Computed values

Within r²SCAN+U, the MnFe6In3GaTiO18 (031) surface in Pnn2 (remark: may be polar) is found to have a γ_surf of 1.16 J m⁻².

the Y2Mn3Al (02-21) surface in R-3m was studied in r2SCAN, where its γ_surf equals 1.42 J m⁻².

the Co3Ni (0001) surface in P63/mmc was studied in r2SCAN, where its γ_surf equals 2.35 J m⁻².

Within r2SCAN, the Ag2GeO3 (100) surface in Cmc21 is found to have a γ_surf of 0.36 J m⁻².

Within r²SCAN+rVV10, the Ca3Pm3Tl2ON (110) surface in P4mm is found to have a γ_surf of 1.18 J m⁻².

Within r2SCAN, the TaMn2Fe6 (100) surface in Imm2 is found to have a γ_surf of 2.43 J m⁻².

Within r2SCAN, the (111) surface of Ge5Si3O16 in Cmmm is found to have a γ_surf of 1.40 J m⁻².

Within r2SCAN, the AlPO4 (100) surface in Cmmm is found to have a γ_surf of 0.69 J m⁻².

Within r²SCAN+rVV10, the GeTeSe (101) surface in P21/m is found to have a γ_surf of 0.32 J m⁻².

Within r²SCAN+rVV10, the Zn9Be2Mn2As2Te10 (101) surface in P42/nmc (remark: may be polar) is found to have a γ_surf of 0.55 J m⁻².

Within r2SCAN, the Ca2TiReO6 (012) surface in P21/c is found to have a γ_surf of 1.58 J m⁻².

the Ag2SnTe2S (201) surface in Cmc21 was studied in r²SCAN+rVV10 (remark: perhaps lowered by a distortion), where its γ_surf equals 0.38 J m⁻².

Within r2SCAN, the CuScSiS4 (301) surface in I-4 is found to have a γ_surf of 0.37 J m⁻².

Within r2SCAN, the Ti15FeC16 (100) surface in Im-3m is found to have a γ_surf of 1.70 J m⁻².

the Ti2MoFe6 (0001) surface in P63/mmc was studied in r2SCAN, where its γ_surf equals 2.58 J m⁻².

the Mn3Ir (001) surface in I4/mmm was studied in r2SCAN, where its γ_surf equals 2.07 J m⁻².